W4Cr (space group R-3m) | DFT (PBEsol) | formation energy 0.1 eV/atom